- regular Si-Si bond site with sulfur added near the interface between SiO₂ and a (001)-oriented Si substrate (model 3), 1.6 Å into the Si from interface 1: r2SCAN (remark: one site in one model; shallow levels aren't counted) stable charge across the gap of Si 0.00 e